Within r2SCAN+SOC, tetragonal In8PtPd3Zr4 [I4/mmm] (remark: doubtful: it includes the strain energy of another functional's geometry) is found to have an energy of mixing from ZrPdIn2 and ZrPtIn2 in the P4/mmm structure of -3.232 meV/atom.